{"formula": "TiNiGe half-Heusler", "case": "(110) face, 9.9 Å film", "xc": "r2SCAN", "surface energy σ [J m-2]": 2.40}
{"formula": "Y8Si3PTe4", "sg": "R-3m", "case": "neutral Te vacancy (site 2 of 2), 32-atom cell", "xc": "PBEsol", "DOS within ~0.4 eV of EF [states/eV per atom]": 0.334}
{"formula": "CoRhAs2S2", "sg": "P21", "xc": "r2SCAN", "E_f [eV/atom]": -0.61}
{"formula": "Ge2Si9C", "sg": "Cm", "case": "neutral Si vacancy (site 5 of 5), 36-atom cell", "xc": "HSE06", "theoretical highest occupied to lowest unoccupied eigenvalue gap [eV]": 0.000}
{"formula": "Ba2HfS4", "sg": "P21/m", "case": "neutral Hf-on-Ba antisite (6-fold site), 28-atom cell, from the pure elements", "xc": "HSE06", "E_form [eV]": 4.24}
{"formula": "Fr2ZnCdSbAs", "sg": "Cm", "xc": "LC-ωPBE", "mixing energy relative to Fr2ZnCdAs2 and Fr2ZnCdSb2 in the P-6m2 structure [meV atom⁻¹]": 8.793}
{"formula": "MgYNiCu", "sg": "F-43m", "xc": "LDA", "DOS within ~0.4 eV of EF [states/eV per atom]": 0.665}
{"formula": "Ti3In", "case": "(001) thin film, about 10 Å thick ({10-10} on the underlying hexagonal axes)", "xc": "PBEsol", "E_vac − EF [eV]": 4.08}
{"formula": "OsRu2Pd4", "sg": "C2/m", "xc": "LDA", "remark": "doubtful: it includes the strain energy of another functional's geometry", "E_f [eV/atom]": 0.15}
{"formula": "NbZn2Ga", "sg": "P4/mmm", "case": "neutral Nb-on-Ga antisite, 32-atom cell", "xc": "BEEF-vdW", "DOS within ~0.4 eV of EF [states/eV per atom]": 0.313}
{"formula": "HfTaSe3Te", "sg": "P3m1", "case": "neutral Ta-on-Hf antisite, 24-atom cell, from the pure elements", "xc": "PET-MAD-S 1.6 (machine-learned potential)", "remark": "doubtful: it includes the strain energy of another functional's geometry", "E_form [eV]": 2.05}
{"formula": "Mn2Co4AlGe", "sg": "R-3m", "case": "Mg on the Mn site, 1 in 8", "xc": "BEEF-vdW", "remark": "doubtful: it includes the strain energy of another functional's geometry", "ΔE_sub [eV]": 0.74}
{"formula": "BaPtZn", "sg": "P-6m2", "xc": "HSE06", "DOS within ~0.2 eV of EF [states/eV per atom]": 0.322, "Fermi-surface average of vF [10⁵ m/s]": 6.050}
{"formula": "Mg5YPt", "sg": "Cmcm", "case": "Ca on the Mg site (10-fold site), 1 in 30", "xc": "AM05", "DOS within ~0.4 eV of EF [states/eV per atom]": 0.499}
{"formula": "Ru4Zn2SnGe", "sg": "P4/mmm", "case": "neutral Zn-on-Ge antisite, 32-atom cell", "xc": "r²SCAN+SOC", "DOS within ~0.4 eV of EF [states/eV per atom]": 0.941}
{"formula": "TaMoReSe6", "sg": "Cm", "case": "sheet, 2 layers", "xc": "HSE06+D3", "theoretical VBM–CBM gap [eV]": 1.40}
{"formula": "Lu2Ge2O7", "sg": "C2/m", "case": "S on the O site (site 3 of 3), 1 in 21", "xc": "r2SCAN", "remark": "doubtful: the cell isn't fully relaxed", "ΔE_sub [eV]": 3.07}
{"formula": "Ta5Si3", "sg": "Fmmm", "case": "Sb substituting for Ta (4-fold site), 1 in 20", "xc": "rev-vdW-DF2", "remark": "doubtful: it includes the strain energy of another functional's geometry", "ΔE_sub [eV]": 5.40}
{"formula": "Sn4S3SeTe4", "sg": "Cm", "case": "neutral Sn vacancy (site 3 of 3), 48-atom cell, from the pure elements", "xc": "OFR2", "remark": "doubtful: it includes the strain energy of another functional's geometry", "E_form [eV]": 0.98}
{"formula": "VWGeSi3", "sg": "P4mm", "case": "(110) surface, 4.5 Å film", "xc": "PBEsol+DMFT", "largest long-lived d-shell local moment in the paramagnetic state [Bohr magnetons]": 0.556, "maximum short-time (τ = 0) d-shell moment [Bohr magnetons]": 1.973, "QP mass enhancement": 1.257}
{"formula": "TiNi4Al5", "sg": "P4/mmm", "case": "(101) face, 11.2 Å film", "xc": "r2SCAN", "DOS within ~0.2 eV of EF [states/eV per atom]": 0.610}
{"formula": "In2Al4AsSb5", "sg": "P1", "case": "neutral Al vacancy (site 3 of 4), 24-atom cell, from the pure elements", "xc": "TM", "remark": "doubtful: it includes the strain energy of another functional's geometry", "E_form [eV]": 2.22}
{"formula": "La4AsTe7", "sg": "P-4m2", "case": "neutral Te vacancy (site 3 of 5), 24-atom cell", "xc": "LDA", "remark": "doubtful", "DOS within ~0.4 eV of EF [states/eV per atom]": 0.176}
{"formula": "InSnSb", "sg": "P3m1", "case": "(11-20) surface, 6.4 Å film", "xc": "PBEsol", "surface energy σ [J m-2]": 0.42}